With HSE06 ΔSCF on r2SCAN+rVV10 geometries, we obtain for a Cl atom (in Cl2Hf; bonded to Hf, and to Hf of the surface) of the adsorbed product of the step O-H* + O-HfCl3* → (O)2HfCl2* + HCl (earlier: HfCl4 binds at O-H and loses Cl as HCl) on amorphous HfO2 with 6.7 OH groups/nm² (coverage 0.84 × 10¹⁴ cm⁻²) (remark: not checked against measurements; one small patch, and a learned potential made the glass; the product may have lower forms) a ΔBE(Cl 2p3/2) vs. Cl bonded to Hf in HfCl4(g) of -2.96 eV.
With LAK on r2SCAN geometries, we obtain for an O atom (bonded to 3 Ga; 2.38 Å from the defect) at interstitial H (charge -1; as H on metal; nearest metals Ga at 1.7 Å, Ga at 1.9 Å, Ga at 2.8 Å, Ga at 3.2 Å and Ga at 3.3 Å) in glassy Ga2O3 (remark: such values missed their lab check; a learned potential made the glass; usually not the lowest form at this charge) a ¹⁷O quadrupole coupling constant (C_Q) of 5.36 MHz.
With r2SCAN, we obtain for a pair made of an Al substitutional on Si and a Ge substitutional on Si (Al_Si–Ge_Si) in low quartz (SiO2) (net magnetization 2 μB (q = +1), 1 μB (q = 0), metastable geometry for q = +1) (remark: the pair isn't bound at some charges; one charge would lose its carrier to a band; depends on the cell's size; from an extrapolated curve; such barriers missed their lab check, and real ones can be far lower) an E_b (Marcus), hole capture, q = 0 of 0.23 eV.
Calculations on a neutral Ga atom on Ge's site in 2×1-reconstructed clean Ge(001) surface at −3.0% biaxial in-plane strain (surface cell area 1.20 nm²) with rev-vdW-DF2//r2SCAN+rVV10 (remark: r2SCAN+rVV10 missed its lab check) yield a segregation energy from layer 9 to the surface layer, negative if favorable of -0.33 eV, an E(layer 2) − E(layer 9) of 0.02 eV, a segregation energy from the ninth to the third atomic layer (between the dimer rows), negative if favourable of -0.09 eV, a third-layer segregation energy under a dimer row, referenced to the ninth layer, negative if favourable of -0.03 eV, a layer-9-to-layer-4 segregation energy, inter-row position, negative values favour segregation of -0.03 eV and a ΔE(9→4) under a dimer row, negative when favorable of 0.05 eV.
With rev-vdW-DF2//r2SCAN+rVV10, we obtain for HNMe2 adsorbed on β-Si3N4(10-10) with 4.5 NH2 and 4.5 NH per nm² (molecular adsorption, coverage 0.76 nm⁻²) (remark: not checked against measurements) an adsorption energy (negative if bound) of -0.56 eV.
With optB88-vdW on rev-vdW-DF2 geometries, we obtain for an ordered monolayer of the alkyne C20H38 (R-C≡CH → RCC* + ½ H2, R = octadecyl) on unmodified cobalt (0001) (5.44 molecules/nm², 2 per cell) (remark: not checked against measurements) a reaction energy per molecule relative to the uncoated surface and gas-phase molecules (negative = favorable) of -3.79 eV.
With HSE06 on r2SCAN geometries, we obtain for an O atom (bonded to 1 In and 3 Zn; 3.85 Å from the defect) at an O vacancy with one H 3.4 Å away (charge -1; as H on metal; the missing O was bonded to 3 In and 1 Ga; the metals nearest to the vacant site are Ga at 1.5 Å, Zn at 1.9 Å, Ga at 2.2 Å, Zn at 3.2 Å and Ga at 3.3 Å) in glassy InGaZnO4 (remark: such values missed their lab check; a learned potential made the glass; metals trap two of the electrons, and in HSE06 such forms are almost never as stable as charge +1) a ¹⁷O quadrupole coupling constant (C_Q) of 1.43 MHz.
With RPBE//rev-vdW-DF2, we obtain for the loss of one Br atom from adsorbed SiBrCH3 to the Mo(110) surface, leaving SiCH3* and Br* (remark: the saddle is mainly another motion than the bond's breaking) an E_TS − E_IS, with the adsorbed reactant as initial state of 0.03 eV.
With PBEsol on r2SCAN geometries, we obtain for a Cr substitutional on vanadium (Cr_V) in vanadium aluminum carbide (V2AlC) (space group P63/mmc) an atomic magnetic moment of chromium of 0 Bohr magnetons.
With r2SCAN, we obtain for defect complex V_O + 2 F near the heterointerface of an amorphous La2O3 film on amorphous HfO2 (a-HfO2 side of interface 1, d = 0.5 Å) (remark: one site in one model; includes a wider rearrangement of the stack; its depth differs with its charge; not checked against measurements) a total energy gain from adding 2 free F atoms, charge state +1 throughout of 10.54 eV.
Calculations on Ca on Ga's site next to Sn on Ga's site in wurtzite GaN (space group P63mc) (in its lowest form at each charge) with HSEsol (remark: not checked against measurements) yield a lowest principal elastic dipole moment at charge +1 and E_F = E_v (positive sign: defect expands the lattice) of 16.5 eV, a middle of the three eigenvalues of the elastic dipole P, charge state q = +1, Fermi level pinned at the VBM, P > 0 for expansion of 24.7 eV and a highest elastic dipole principal value for the defect with charge +1, Fermi level at the top of the valence band (expansion positive) of 25.3 eV.
Calculations on the reactant adduct in the vapor-phase protolysis step IrClF5 + HCl → IrCl2F4 + HF (spin multiplicity 4) with PW6B95-D3(BJ)//ωB97X-D3(BJ) (remark: not checked against measurements; strong spin-orbit coupling is left out) yield a ΔH(298 K) relative to separated reactants of 6.1 kJ/mol.
With r2SCAN, we obtain for a Zn atom (bonded to 4 O; 3.52 Å from the defect) at an O vacancy holding two H (charge 0; as two H on metals; the missing O was bonded to 4 Zn; nearest metals Zn at 1.9 Å, Zn at 1.9 Å, Zn at 2.3 Å, Zn at 2.4 Å and Zn at 3.1 Å) in amorphous In-Zn oxide (In:Zn = 1:5) (remark: not checked against measurements; a learned potential made the glass; with the core hole its sign may differ) an initial-state ΔBE(Zn 1s) vs. the Zn mean in the defect-free film of -0.31 eV and an initial-state Zn 1s core-level binding energy shift relative to the same atom in the defect-free structure of -0.20 eV.
Calculations on a pair made of a Cl substitutional on O and a Sc substitutional on Zr (Cl_O–Sc_Zr) in monoclinic ZrO2 (charge -1, spin 1/2, on the O site with 3 Zr at a mean 2.09 Å, about C1 symmetry, nucleus: Cl with 1 Sc at 2.40 Å, 2 Zr at 2.44 to 2.56 Å and 3 O at 2.69 to 2.74 Å, part of the defect, 2.44 Å from the atom with the most spin) with HSE06 yield a ³⁵Cl quadrupole coupling constant of 9.59 MHz, an electric field gradient asymmetry parameter of 0.66, a Voronoi spin population of the atom of 0.013 electrons, an atomic p spin population ρ_p (PAW sphere) of -0.002 electrons and an integrated d spin density inside the atomic PAW sphere of 0.003 electrons.
With LAK on r2SCAN geometries, we obtain for a Zn atom (bonded to 4 O; 3.94 Å from the defect) at an O vacancy (charge +2; the missing O was bonded to 2 In and 1 Ga; nearest metals In at 2.5 Å, Ga at 2.6 Å, In at 2.6 Å, In at 3.2 Å and In at 3.5 Å) in amorphous In-Ga-Zn-O (In:Ga:Zn = 4:1:1) (remark: such values missed their lab check; a learned potential made the glass) a C_Q(⁶⁷Zn) of 7.9 MHz.
With r2SCAN+rVV10, we obtain for an isolated slab with 7 metal-atom layers built from bulk P42/nmc Hf0.5Zr0.5O2 in the (110) orientation (3.6 x 3.6 x 5.2 Å reference cell for hkl, interleaved Hf and Zr planes, uncovered surfaces) (remark: not checked against measurements; the film left that phase as it relaxed, and what it became depends on the search) an absolute vacuum-level difference between the two surfaces of 0.06 eV.
Calculations on a S substitutional on O (S_O) in α-Al2O3 (space group R-3c) (C2-symmetric defect with net charge 0) with PBEsol at r2SCAN's lattice yield a mean separation of the defect's sulfur atom from 2 neighbouring aluminum atoms of 2.090 Å.
With LAK on r2SCAN geometries, we obtain for an O atom (bonded to 3 In and 1 Zn; 2.97 Å from the defect) at an O vacancy (charge 0; the missing O was bonded to 3 In and 1 Zn; nearest metals In at 2.0 Å, In at 2.1 Å, In at 2.5 Å, Zn at 2.8 Å and In at 3.0 Å) in non-crystalline In-Zn oxide of metal composition In:Zn = 2:1 (remark: such values missed their lab check; a learned potential made the glass; it may ionize in a larger cell; the sign means little, as η is near 1) a ¹⁷O quadrupole coupling constant (C_Q) of 2.63 MHz.
With rev-vdW-DF2//r2SCAN+rVV10, we obtain for the reaction HCl(g) → Cl(surface) + 1/2 H2(g) on Cl-covered diamond(100) at 2.0 Cl atoms/nm², starting from the clean (2×1) symmetric-dimer surface (surface unit cell of 1.01 nm²) (remark: r2SCAN+rVV10 missed its lab check on metals; r2SCAN+rVV10's magnetism here may be an artefact) a cumulative average reaction energy up to this coverage, starting from zero of -1.27 eV.
With PBEsol ΔSCF on r2SCAN+rVV10 geometries, we obtain for an O atom (bonded to C and Si, and to Ta of the surface) of intact adsorbed SiMe3(OMe) on bare cubic TaN(100), distorted (coverage 0.65 per nm²) (remark: not checked against measurements; the thin slab distorts; the surface is metastable, as it has a lower form; the slab is probably too thin, so it may be 0.4 eV off; at best metastable, as a reacted form is lower; the hole is probably overscreened in this small cell) a core-level O 1s binding-energy shift (relative to O bonded to C and Si in gaseous SiMe3(OMe), after adding the adsorbate-free surface's work function) of -0.13 eV.
Calculations on the aqueous cleavage of the Si-Si bond of Si(OH)3-SiH2PH2 (a cluster model of phosphorus-doped silicon) by OH⁻ (3 further explicit waters, etchant at 1 mol/L, associative path) with DLPNO-CCSD(T)/CBS//B3LYP-D4 plus ωB97M-V/SMD solvation (remark: this method missed its lab check; in ωB97M-V/SMD it lies below a neighboring minimum, so is no barrier from that side) yield a Gibbs free energy of TS2 (Si–Si bond cleavage) relative to the separated reactants at 25 °C of 16.3 kJ/mol.
Calculations on Mg on Si's site at the Si core of the basal 90° Shockley partial in SiC (space group P63mc) (4H polytype, Burgers vector 1/3⟨1-100⟩, line along ⟨11-20⟩, glide plane (0001), core structure: glide set, with the double-period reconstruction, one defect per 12.3 Å of line) with r2SCAN yield a d_NN(Mg), bulk, q = -2 of 2.08 Å and a Löwdin atomic charge on Mg in the bulk (q = -2) of 1.58 e.
Calculations on a surface O atom (bonded to H and 3 In; 0.1 Å above the adsorbate-free surface's top heavy atom) beside reacted H2S (split into SH (on In) and H (on O)) on bixbyite In2O3 exposing an adsorbate-free (111) plane (coverage 0.56 × 10¹⁴ cm⁻²) with HSE06 ΔSCF on r2SCAN+rVV10 geometries (remark: its lab check passed, but had no case like this; other products may be lower) yield a binding energy E_b of the oxygen 1s level with respect to the vacuum level of the surface without adsorbates (calibrated to one measured line) of 536.96 eV and an O 1s chemical shift referenced to the substrate's own O 1s line of 2.06 eV.
With PBEsol, we obtain for a 3-atom Re cluster on monolayer MoS2 (unreacted with the surface) (remark: the same calculation in r2SCAN+rVV10 missed its lab check; rests on an intact structure that is metastable against reacting with the surface) an energy difference between heaped or upright and flat-lying structures (former minus latter) of -0.98 eV.
Calculations on the band of the Si-O stretch of OH bonded to Si (mixed with the bend of OH bonded to Si; motion of the slab's own bonds; the higher in wavenumber of 2 such; 2 modes per cell) at the reacting site before the step O-H* + MoO2Cl2 → O-MoO2Cl* + HCl on Si0.5Ge0.5(100) in which the dimer Si carries OH and the dimer Ge carries H, alternating sides along the row (1.2 nm² supercell) with r2SCAN+rVV10 (remark: not checked against measurements; one random arrangement of the alloy) yield an out-of-plane IR intensity per cell of 2.1 km/mol.
With r2SCAN+rVV10//rev-vdW-DF2, we obtain for cleavage of the ring–SiH3 bond in cyclo[C(CH3)(SiH3)CHCHCHCH]*, giving (MeCp)* and SiH3*, on the (210) face of HfSi terminated by Si (axes b < c < a) (remark: not checked against measurements) an energy change of the surface reaction, each species adsorbed on its own of -0.79 eV.
Calculations on TiF4(ads) → TiF3(ads) + F(ads) on TiSi2(111) (C54 phase, Si termination, H precoverage 17.6 nm⁻²) (1.36 nm² surface supercell) with harmonic transition-state theory on optB88-vdW//rev-vdW-DF2 (remark: the same calculation in rev-vdW-DF2 missed its lab check on clean surfaces' barriers; the layer has a lower arrangement that the search missed; the surface itself rearranges; the layer rearranges into a higher form than its reference, and a lower one may exist; the search may have missed a lower arrangement of the layer; may include a further rebuilding of the surface; may be too fast, as any rise to the separated fragments isn't counted) yield a log10 of the reactive sticking coefficient at 300 °C, neglecting site blocking by the layer of -9.1.
Calculations on gaseous CF3Cl (name: chlorotrifluoromethane) with binary-encounter-Bethe (BEB) theory on G0W0 levels//ωB97X-D3(BJ) (remark: this method missed its lab check) yield a total electron-impact ionization cross section at the peak of 7.83 Å².
Calculations on an H atom (neighbours Ga at 1.62 Å (which has 4 O), Ga at 1.89 Å (4 O); nearest O at 2.48 and 2.63 Å) at an O vacancy with one H 3.2 Å away (charge -1; as H on metal; the missing O was bonded to 3 Ga; the metals nearest to the vacant site are Ga at 1.6 Å, In at 1.8 Å, Ga at 2.1 Å, Ga at 3.1 Å and Ga at 3.4 Å) in amorphous In-Ga oxide (In:Ga = 1:5) with HSE06 on r2SCAN geometries (remark: such values missed their lab check, which had only other elements; a learned potential made the glass; metals trap two of the electrons, and in HSE06 such forms are almost never as stable as charge +1) yield a C_Q(²H) of 0.093 MHz and a quadrupolar asymmetry parameter η_Q of 0.04.
With r2SCAN, we obtain for V on Si's site at the Frank partial of vacancy type in Si (space group Fd-3m) (Burgers vector 1/3⟨111⟩, line along ⟨110⟩, fault plane (111), core structure: 5/7 ring, with every atom fourfold, one defect per 15.4 Å of line) a shortest bond length of V at the dislocation core in the 0 charge state of 2.47 Å, a Löwdin charge on V at the dislocation core in charge state 0 of 0.70 e, a m_Hirshfeld(V) at the dislocation core, q = 0 of 2.35 Bohr magnetons, a distance of the lowest-energy site from the dislocation core centre, charge state 0 of 1.5 Å and an excess Voronoi volume of its most stable site in the clean dislocation core, for charge state 0 of 5.8 %.
Calculations on the reaction Cu(P(CH3)3)Cp(g) + 5/18 Al(C2H5)3(g) → Cu(s) + 5/18 Al(C2H5)2Cp(g) + 5/6 CpH(g) + P(CH3)3(g) with optB88-vdW//rev-vdW-DF2 (remark: this method missed its lab check, putting depositions too far uphill) yield an electronic energy of reaction of -0.21 eV, a ΔG_rxn (200 °C, each gas at 1 bar) of -0.74 eV, a ΔG_rxn (300 °C, each gas at 1 bar) of -0.84 eV and a ΔG_rxn (400 °C, each gas at 1 bar) of -0.93 eV.
Calculations on a zero-bias (short-circuit) capacitor with Rh(110) contacts on both faces of a P42/nmc HfO2(100) layer (8 cation planes, clamped to the polar-phase lattice, pseudocubic indexing, fourfold axis in-plane along the polar phase's long axis, fcc rhodium electrodes lattice-matched to the film, ideally abrupt, monodomain) with HSE06 band edges on the r2SCAN+rVV10 line-up (remark: this method missed its lab check) yield an electron barrier height averaged over both interfaces of 2.62 eV and a (Φ_p,top + Φ_p,bottom)/2 of 3.67 eV.